First-principles data

Compound	Space group	System	Functional	Remark	Result
orthorhombic BiTaO<sub>4</sub>	-	Bi monovacancy (VBi), growth conditions most conducive to defect formation	r2SCAN with HSE06 band edges	-	E<sub>form</sub> at the VBM (q = +3) 2.29 eV; E<sub>form</sub> at the VBM (q = +2) 2.70 eV; E<sub>form</sub> at the VBM (q = +1) 3.62 eV; E<sub>form</sub> at the VBM (q = 0) 4.94 eV; E<sub>form</sub> at the VBM (q = -1) 6.50 eV; E<sub>form</sub> at the VBM (q = -3) 8.34 eV
Mg<sub>2</sub>Al<sub>2</sub>Se<sub>5</sub>	P-3m1	Al self-interstitial (Al<sub>i</sub>)	r2SCAN+rVV10 with HSE06 band edges	further charges may be stable	zero-phonon line for hole capture in charge state +2 1.27 eV; relaxation energy for hole capture in charge state +2 1.44 eV; average phonon energy ⟨ħω⟩ for hole trapping at a defect of charge +2 24 meV; S (Huang–Rhys, lower bound) for h⁺ capture at q = +2 60.0; ΔE<sub>b</sub> (classical, nonradiative hole capture, q = +2) 0.01 eV
Cu<sub>4</sub>CdZnSn<sub>2</sub>S<sub>8</sub>	P-42m	S monovacancy (VS), Wyckoff position 4n (0.26, 0.26, 0.14), chemical-potential limit that minimizes the defect formation energy	r2SCAN with HSE06 band edges	further charges may be stable	formation energy with the Fermi level at midgap 0.84 eV
SrZn<sub>2</sub>(AsO<sub>4</sub>)<sub>2</sub>	P2<sub>1</sub>/c	-	r2SCAN with HSE06 band edges	only lower bounds	p-type pinning energy E<sub>pin</sub>(p) − E<sub>VBM</sub> 1.84 eV; E<sub>C</sub> − E<sub>F</sub> at the n-type dopability limit 0.44 eV
CuGePS	R3m	Dy at the Cu position	HSE	further charges may be stable; 4f levels left out	charge-state transition level (2+/1+) referenced to the VBM 0.54 eV; charge-state transition level (2+/1+) under the CBM 0.10 eV; charge-state transition level (1+/0) referenced to the VBM 0.62 eV; charge-state transition level (1+/0) under the CBM 0.03 eV
(001) Pt<sub>2</sub>PdAl surface	Fmmm	top layer a half-occupied layer of PtPd, then PtAl	r²SCAN	-	E<sub>vac</sub> − E<sub>F</sub> 4.66 eV
Ca2I3Cl	C2/m	-	HSE	-	calculated 1L band gap 5.10 eV
(001) Ba<sub>3</sub>Te<sub>4</sub>O<sub>11</sub> surface	P-1	top layer Te, then BaO<sub>3</sub>	r²SCAN	-	outward relaxation of surface Te atoms relative to the slab center 0.12 angstrom